Computed values

Formula, Space group, System, Method, Remark, Result
"In-Ga-Zn oxide (amorphous, 3:1:2 metal atomic ratio)", -, "O atom (bonded to 3 In and 1 Zn; 3.99 Å from the defect) at interstitial H (charge +1; as a hydroxyl; nearest metals Zn at 2.4 Å, In at 2.5 Å, Ga at 2.6 Å, Ga at 2.9 Å and In at 2.9 Å)", DFT (r2SCAN), such values missed their lab check; a learned potential made the glass; includes a lasting rearrangement of the glass, ¹⁷O quadrupole coupling constant (C_Q) -1.65 MHz; asymmetry ηQ of the quadrupole coupling tensor 0.59
"Si₂Ge≡Si• centre near the HfO₂/SiO₂/Si₀.₅Ge₀.₅(001) interface, Si₀.₅Ge₀.₅ pseudomorphically strained to Si", -, "in Si₀.₅Ge₀.₅, 0.6 Å from interface 4 (lower (001) face of Si₀.₅Ge₀.₅, against SiO₂)", HISS, one site in one model; one charge is only metastable; the same calculation in HSE06 failed its lab check on Si and SiC, (+1/0) charge transition level above the VBM of Si₀.₅Ge₀.₅ -0.36 eV
single Mo adatom on one pseudomorphic layer of Pt grown on Ru(0001), -, -, RPBE, the same calculation in r2SCAN+rVV10 missed its lab check on metal adatoms; the added element's arrangement is assumed, "E_ads (vs. isolated atom, negative = bound) -2.826 eV"
nickeline (nickel monoarsenide), P6₃/mmc, -, DFT-PBEsol, not checked against measurements; the lattice has imaginary phonons at 295 K in one or more functionals, "total Fermi surface area, summed over both spins 38.2 Å⁻²; vF (Fermi-surface average) 7.03 ×10⁵ m/s; DOS at EF 0.560 states/(eV atom)"
elementary step Hf(NH₂)* + * → Hf* + NH₂* on HfN(100) (Hf/N termination), -, -, r2SCAN+rVV10//rev-vdW-DF2, the same calculation in rev-vdW-DF2 missed its lab check; the program warned about an electronic state, forward activation barrier from the adsorbed reactant 1.24 eV
C, Fd-3m, "B on C's site, charge -1, no free-carrier scattering, 1e20 defects/cm³", HSE06 (partly with r2SCAN force constants) + T-matrix and Boltzmann transport, the same calculation in r2SCAN missed its lab check on dopants that give free carriers, phonon thermal conductivity at 300 K with the defect's mass mismatch but unchanged force constants 2580 W/(m K); κ_lat at 300 K with the defect modeled as a pure force-constant perturbation 2250 W/(m K)
bixbyite diindium trioxide, -, "Be at the In position, on In bonded to 6 O at 2.19 Å on average, magnetization 2 μB per cell at charge +1 and 1 μB per cell at charge 0", hybrid DFT (HSE06), the same atoms are lower as another defect, "generalized coordinate change ΔQ, charge states +1/0 2.95 amu^½ Å; max. atomic displacement, +1/0 0.16 Å"
ZnInGaO₄ (IGZO), R3m, vanadium at the Zn position, r2SCAN with HSE06 band edges, an unsure finite-size correction; this method missed its lab check on levels, "ZPL for capture of a valence-band hole (initial charge state +2) 1.83 eV; lattice reorganization energy λ (h⁺ capture, initial q = +2) 1.05 eV; mean energy of the phonons coupled to hole capture by a centre of charge +2 67 meV; Huang–Rhys factor (lower bound) for hole capture in the +2 charge state 15.7; classical activation energy for non-radiative capture of a hole by the defect with charge +2 0.15 eV; 300 K emission peak width (FWHM) for capture of a VBM hole by the +2 charge state 0.67 eV"